Calculated properties

CrRh2 [Immm]
functional: HSE06
remark: not the ground state; doubtful; without LO-TO splitting
top zone-centre optical mode: 250 cm-1

AlBiInSb [Pmm2, #25], ε_biax = -1.6% in the (010) plane
functional: r2SCAN
average volume per atom: 33.0 Å³ per atom

molybdenum monocarbide [Cmcm, #63], P = 12 GPa
functional: LDA (VWN)
electronic DOS in a window of about ±0.2 eV centered on the Fermi energy: 0.476 states/eV per atom
average electron speed at the Fermi level: 5.981 10⁵ m/s

InSc₂Zr [Pmmm, #47]
functional: LDA
remark: doubtful: the average over energy may be far from the value at the Fermi level itself, and can even change the other way
electronic DOS in a window of about ±0.2 eV centered on the Fermi energy: 1.136 states/eV per atom

S₂Se₄Zr₃ [P3̄m1, #164], ε_biax = +1% in the (0001) plane
functional: r2SCAN+rVV10
average volume per atom: 25.1 Å³ per atom

Ru3Cu [Pmmm]
functional: LDA
theoretical E_gap: 0.00 eV

F₆K₂S [Fm3̄m, #225]
functional: PET-MAD-S 1.6 (machine-learned potential)
remark: without LO-TO splitting
top zone-centre optical mode: 511 cm-1

MgSe₃Zn₂ [P6₃mc, #186]
functional: rSCAN
electron effective mass: 0.15 mₑ

Ca₃GeO₈Sr₃ [C2/m, #12], ε_biax = -1.5% in the (001) plane
functional: r2SCAN
average volume per atom: 15.0 Å³ per atom

Hf₂NZn [R3̄m, #166]
functional: PBEsol
remark: without LO-TO splitting
top zone-centre optical mode: 545 cm-1

BaMgTe₂ [Pnma, #62]
functional: PET-OMAD-S (machine-learned potential)
average volume per atom: 35.6 Å³ per atom

Pd₂Sc₃Zn [P4/mmm, #123]
functional: PET-OMat-S (machine-learned potential)
lowest Γ-point phonon frequency excluding acoustic modes (imaginary reported as negative): 81.65 cm-1

ordered MgSi₀.₅Ge₀.₅Se₃ [R3, #146]
functional: SevenNet-0 (machine-learned potential)
average volume per atom: 22.4 Å³ per atom

NaCdClBr2 [P21/m]
functional: r2SCAN
remark: doubtful
m_h* (harmonic average over directions): 1.100 mₑ

Ge₂HgPdY [I4̄m2, #119]
functional: MACE-MPA-0 (machine-learned potential)
remark: without LO-TO splitting
top zone-centre optical mode: 242 cm-1

Rh4Bi4Se3S [R3], +0.8% uniaxial strain along [11-20]
functional: PET-OMAD-S (machine-learned potential)
remark: without LO-TO splitting
top zone-centre optical mode: 286 cm-1

Ge₂LaRu₂Zn [P4mm, #99]
functional: PBEsol
bulk modulus B_0: 97 GPa

AsSeCl [P3m1], +3% biaxial strain in the (0001) plane
functional: rVV10
energy difference ΔE with respect to the unstrained lattice: 12.06 meV per atom
mean in-plane stress σ_∥ (positive = tensile): 2.513 GPa

ordered Si₀.₄Ge₀.₆ [R3̄m, #166]
functional: SCAN
theoretical E_gap: 0.56 eV
measured: Si0.4Ge0.6 (alloy, amorphous): optical gap 1.41 eV (film, hydrogenated alloy)

AsBaNa [P6₃/mmc, #194]
functional: HSE06
theoretical E_gap: 0.24 eV

Au₃In₂Ti [P4/mmm, #123]
functional: PBEsol
bulk modulus B_0: 113 GPa

Ti6BP2 [P-62m]
functional: LDA
electronic DOS in a window of about ±0.2 eV centered on the Fermi energy: 0.358 states/eV per atom

S₄VY [I4₁/amd, #141]
functional: PBEsol
second-order elastic constant C33: 132.5 GPa
second-order elastic constant C44: 21.80 GPa
Hill-averaged Poisson ratio: 0.351
speed of sound (longitudinal, polycrystalline): 5.244 km/s
transverse elastic wave velocity in the polycrystal: 2.513 km/s
Θ_D (elastic): 294.8 K

Cd₂N₂Zr [P3̄m1, #164]
functional: PET-OMAD-S (machine-learned potential)
enthalpy of formation: -0.61 eV atom⁻¹